tetragonal SnO, gallium-sodium pair (GaSn–NaSn) | hybrid DFT (HSE06) | transition level ε(0/2-) measured from the VBM: 0.42 eV | transition level ε(0/2-) measured down from the CBM: 0.20 eV
CrCl2 [Pnnm], (100) surface, ending in Cl over Cr | r²SCAN+U | mean of the two principal surface stresses (tension positive): 0.2 N/m
(10$\bar{1}$) P1 Se1 surface [P2$_{1}$/c], top layer Se, then P | r²SCAN+rVV10 | calculated surface bandgap E$_{g}$: 2.30 eV
(110) B2 Rh5 Sc3 surface [P4/mbm], top layer half a layer of Sc, then ScRh$_{2}$ | DFT (r2SCAN) | surface energy γ: 2.24 J/m²
hexagonal La$_{2}$O$_{3}$, nitrogen-hydrogen pair (N$_{O}$–H$_{i}$) | DFT (r2SCAN) (remark: N_O–H_i(+5) may not be converged) | metastable transition level ε(5+/4+) measured from the VBM: 0.84 eV
Bi6 O12 Te1 [R$\bar{3}$], oxygen self-interstitial (O$_{i}$) | r²SCAN+rVV10 with HSE06 band edges (remark: further charges may be stable) | zero-phonon line (ZPL) for electron capture at q = +2: 2.87 eV | relaxation energy E$_{rel}$ (electron capture, initial charge +2): 0.77 eV | mean phonon energy E$_{ph}$ for capture of an electron by the +2 charge state: 55 meV | lower bound on the HR factor for electron capture at charge +2: 13.9 | classical NMP barrier (e⁻ capture, initial charge state +2): 1.43 eV | emission peak energy for radiative electron capture in charge state +2: 2.10 eV
Cu1 Sb1 Sr1 [P6$_{3}$/mmc], strontium vacancy defect (VSr), Δμ at the growth limit of lowest defect ΔH$_{f}$ | r²SCAN+rVV10 with HSE06 band edges | defect formation energy at the valence band maximum (q = 0): 0.90 eV | defect formation energy at the valence band maximum (q = -1): 0.91 eV | defect formation energy at the valence band maximum (q = -2): 0.94 eV
(001) O12 Rh2 Y5 surface [C2/m], top layer Y, then 2 O and, on the other side, top layer YO$_{2}$, then 2 O | DFT (r2SCAN) | averaged surface energy E$_{surf}$: 1.36 J/m² | isotropic part of the mean tensile surface stress: -0.3 N/m
Ag1 B1 Hg2 S4 [Pmn2$_{1}$], interstitial hydrogen atom (H$_{i}$) | hybrid DFT (HSE06) | transition level ε(+/0) measured from the VBM: 1.64 eV | donor ionization energy (+/0): 0.00 eV
Cu2 In2 S1 Se3 [C2], indium vacancy defect (VIn), Δμ at the growth limit of lowest defect ΔH$_{f}$ | r²SCAN with HSE06 band edges (remark: further charges may be stable) | defect formation energy at the valence band maximum (q = +1): 2.38 eV | defect formation energy at the valence band maximum (q = 0): 2.22 eV | defect formation energy at the valence band maximum (q = -1): 2.37 eV | defect formation energy at the valence band maximum (q = -2): 3.10 eV | defect formation energy at the valence band maximum (q = -3): 3.75 eV
(110) O6 Pb2 Ti1 Zr1 surface [I4mm], top layer Pb$_{2}$O$_{2}$, then ZrTiO$_{4}$, from the bulk band edges | hybrid DFT (HSE06) | electron affinity: 2.00 eV
α-Al$_{2}$O$_{3}$ [R$\bar{3}$c], germanium-titanium pair (GeAl–TiAl) | hybrid DFT (HSE06) | metastable transition level ε(+/0) measured from the VBM: 5.81 eV | metastable donor ionization energy (+/0): 2.30 eV | metastable acceptor ionization energy (0/-): 5.31 eV | metastable transition level ε(0/-) measured down from the CBM: 2.80 eV